Computed values

CoSi in F-43m by PBEsol → mean atomic volume 16 Å³ per atom
ordered In0.5Ga0.5Te in P-6m2, hexagonal by PBE+D3(BJ) → calculated density 5.647 g cm⁻³, mean distance to the closest neighbouring atom 2.694 angstrom, cell parameter a 4.200 angstrom, lattice parameter c 16.93 angstrom, mean distance between the tellurium site and the 3 closest atoms 2.774 angstrom
TiSi2O6 in C2, -2% biaxial strain in the (001) plane by GLLB-SC → calculated E_gap 6.8 eV
LaScAlBiO6 in Pm, monoclinic by PBEsol → formation energy from the elements -2.7 eV per atom